Simulation summary

Calculations on InPd2BaF (P4/nmm, No. 129) with r²SCAN+rVV10 yield an E_form of -1.55 eV per atom.
With DFT-PBE, we obtain for HoHfTa3C5 (R3m) an E_form of -0.66 eV per atom.
With DFT (r2SCAN), we obtain for Fe4MnSi3 (Cmcm, No. 63) an E_form of -0.29 eV per atom.
Calculations on NiVO6H6 (P1, No. 1) with r²SCAN+U+rVV10 yield an E_form of -1.38 eV per atom.